DFT results

A Cu substitutional on Y in cubic Y2O3 (space group Ia-3) (Y site, CN = 6 (O), d_avg = 2.28 Å, M = 1 μB (q = +1), 2 μB (q = 0), metastable at q = +1) was studied in HSE06 (remark: may be a broken-symmetry spin state; such values missed their lab check), where its relaxation energy (charge +1, from the geometry of charge 0) equals 0.85 eV, its Huang Rhys factor (charge +1, from the geometry of charge 0) equals 23, its effective phonon energy (charge +1, along the +1/0 configuration coordinate) equals 29 meV, its relaxation energy (charge 0, from the geometry of charge +1) equals 1.20 eV, its Huang Rhys factor (charge 0, from the geometry of charge +1) equals 31 and its effective phonon energy (charge 0, along the +1/0 configuration coordinate) equals 34 meV.